| Crystal | Case | Method | Remark | Result |
|---|---|---|---|---|
| bare W(110) slab | reaction Hf(NMe2)4 → Hf(NMe2)3* + NMe2* (Hf(NMe2)4 = tetrakis(dimethylamido)hafnium) at a full inhibitor layer of 1-hexyne (bound by BuCCH → C6H9* + ½ H2; 5.4 per nm²), less one molecule per cell,, 1.48 nm² cell | rev-vdW-DF2//r²SCAN+rVV10 | not checked against measurements; from a constrained structure, not a true saddle | energy of the transition state with respect to the separated reactants 4.27 eV; activation energy Ea referenced to the adsorbed state 4.75 eV; ΔETS = ETS(with inhibitor) − ETS(without inhibitor), best site on each surface 7.27 eV |
| bare Ru(0001) slab | reaction Hf(MeCp)2Me(OMe) → C14H19HfO* + H* (by C-H scission; Hf(MeCp)2Me(OMe) = methoxo(methyl)bis(methylcyclopentadienyl)hafnium) at a full inhibitor layer of (dimethylamino)trimethylsilane (bound by SiMe3(NMe2) → SiC5H14N* + ½ H2; 1.9 per nm²), less one molecule per cell,, 1.57 nm² cell | optB88-vdW//r²SCAN+rVV10 | not checked against measurements; an unconfirmed saddle; other bonds change too; the inhibitors move aside, over an unknown barrier | energy of the transition state with respect to the separated reactants -1.18 eV; ΔETS = ETS(with inhibitor) − ETS(without inhibitor), best site on each surface 0.39 eV |
| SiOCH, modeled as methylated amorphous SiO2 with 2.8 Si-CH3 and 1.4 OH per nm² | reaction O-[C5H15N2Si]* + Ru(EtCp)2 → O-Ru(EtCp)* + [C5H15N2Si]EtCp (Ru(EtCp)2 = bis(ethylcyclopentadienyl)ruthenium) at a full inhibitor layer of tris(dimethylamino)(methyl)silane (bound by SiMe(NMe2)3 + H* → SiC5H15N2* + C2H7N; 0.7 per nm²), 1.45 nm² cell | optB88-vdW//r²SCAN+rVV10 | not checked against measurements; from a constrained structure, not a true saddle; one patch of a glass that a learned potential made; the slab may have a lower form | energy of the transition state with respect to the separated reactants 3.26 eV; activation energy Ea referenced to the adsorbed state 4.18 eV |
| non-crystalline HfO2 with 6.7 surface OH groups per square nanometer | reaction O-[C4H12NSi]* + HfCp(NMe2)3 → O-Hf(C5H5)(NMe2)2* + [C4H12NSi]NMe2 (HfCp(NMe2)3 = (cyclopentadienyl)tris(dimethylamido)hafnium) at a full inhibitor layer of bis(dimethylamino)dimethylsilane (bound by SiMe2(NMe2)2 + H* → SiC4H12N* + C2H7N; 1.7 per nm²), 1.19 nm² cell | r²SCAN+rVV10 | not checked against measurements; a higher saddle may lie on the way; an unconfirmed saddle; one patch of a glass that a learned potential made; other bonds change too | energy of the transition state with respect to the separated reactants 1.24 eV; activation energy Ea referenced to the adsorbed state 2.03 eV |
| amorphous Al2O3 with 7.2 OH per nm² | reaction O-H* + AlMe3 → O-AlMe2* + CH4 (AlMe3 = trimethylaluminium) at a full inhibitor layer of bis(dimethylamino)dimethylsilane (bound by SiMe2(NMe2)2 + H* → SiC4H12N* + C2H7N; 1.8 per nm²), 1.11 nm² cell | HSE06-D3(BJ)//r²SCAN+rVV10 | not checked against measurements; one patch of a glass that a learned potential made; the slab has a lower form | energy of the transition state with respect to the separated reactants -0.56 eV; activation energy Ea referenced to the adsorbed state 1.13 eV; ΔETS = ETS(with inhibitor) − ETS(without inhibitor), best site on each surface 0.89 eV; ΔE_rxn (separated reactants → adsorbed products) -2.52 eV; ΔE, separated reactants → separated products -2.33 eV |
| a-Si3N4 with an areal density of 4.3 per nm² for NH2 and 4.3 per nm² for NH | reaction [C5H7O2]* + Mo(C6H6)2 → [C5H7O2]Mo(C6H6)* + C6H6 at a full inhibitor layer of acetylacetone (enol) (bound by Hacac + NH2* → C5H7O2* + NH3; 3.4 per nm²), 1.16 nm² cell | r²SCAN+rVV10 | not checked against measurements; a structure isn't fully relaxed; from a constrained structure, not a true saddle; its edge-sharing tetrahedra may be unusually reactive; one patch of a glass that a learned potential made; the slab has a lower form; the top may be a constrained point on the way into the layer | energy of the transition state with respect to the separated reactants 1.09 eV |
| bare TiN(100) slab | reaction [C2H3O2]* + WF6 → F* + [C2H3O2]WF5* at a full inhibitor layer of acetic acid (bound by AcOH → C2H3O2* + ½ H2; 5.6 per nm²), 1.78 nm² cell | rev-vdW-DF2//r²SCAN+rVV10 | not checked against measurements; an unconfirmed saddle | energy of the transition state with respect to the separated reactants 0.11 eV |
| bare Cu(111) slab | reaction C2H3O2* + H2O → AcOH + OH* at a full inhibitor layer of acetic acid (bound by AcOH → C2H3O2* + ½ H2; 6.7 per nm²), 1.48 nm² cell | optB88-vdW//r²SCAN+rVV10 | r2SCAN+rVV10 missed its lab check on layers' densities and losses | energy of the transition state with respect to the separated reactants 0.13 eV; ΔE_rxn (separated reactants → adsorbed products) -0.29 eV; ΔE, separated reactants → separated products 0.72 eV; gaseous product desorption energy 1.00 eV |